Within HSE06 (relaxed in HSE06) + transition-state theory with r2SCAN prefactors, one H sitting in an O vacancy of amorphous In-Sb oxide having In:Sb = 5:1 (mean over sites) (remark: a learned potential made the glass; not checked against measurements; in r2SCAN it would probably ionise first at some sites) is found to have a lg(k/s⁻¹) for the lowest-barrier H jump from metal to metal at 100 °C in charge state +1 of -9.1, a lg(k/s⁻¹) for the lowest-barrier H jump from metal to metal at 250 °C in charge state +1 of -2.6 and a lg(k/s⁻¹) for the lowest-barrier H jump from metal to metal at 400 °C in charge state +1 of 1.0. interstitial N₂ in a-Ga₂O₃ (mean over sites beside voids) was studied in HISS + transition-state theory with r2SCAN prefactors (remark: a learned potential made the glass; not checked against measurements; a lower hop is often missed; one hop doesn't show how mobile it is), where its common logarithm of the N₂ jump rate over the lowest barrier, per second, 100 °C, charge state 0 equals -28.3, its common logarithm of the N₂ jump rate over the lowest barrier, per second, 250 °C, charge state 0 equals -16.7 and its common logarithm of the N₂ jump rate over the lowest barrier, per second, 400 °C, charge state 0 equals -10.2. interstitial O₂ in a-InGaZnO with In:Ga:Zn = 1:1:2 (mean over sites beside voids) was studied in HSE06 (relaxed in HSE06) + transition-state theory with r2SCAN prefactors (remark: a learned potential made the glass; not checked against measurements; it may sooner change its charge at most sites; a lower hop is often missed; one hop doesn't show how mobile it is), where its common logarithm of the O₂ jump rate over the lowest barrier, per second, 100 °C, charge state 0 equals -12.0, its common logarithm of the O₂ jump rate over the lowest barrier, per second, 250 °C, charge state 0 equals -5.1 and its common logarithm of the O₂ jump rate over the lowest barrier, per second, 400 °C, charge state 0 equals -1.2.